{"formula": "reaction Ru(Me-amd)2(CO)2* → Ru(CH3NC(CH3)NCH2)(Me-amd)(CO)2* + H* on Al-terminated RuAl(100) precovered with 14.9 Al per nm²", "case": "1.61 nm² cell, Me-amd: N,N'-dimethylacetamidinate", "xc": "optB88-vdW//rev-vdW-DF2", "remark": "the same calculation in rev-vdW-DF2 missed its lab check on clean surfaces' barriers; the surface itself rearranges; the layer is metastable; it binds differently on the clean surface", "TS energy shift, covered minus clean surface, gas-referenced [eV]": -0.26}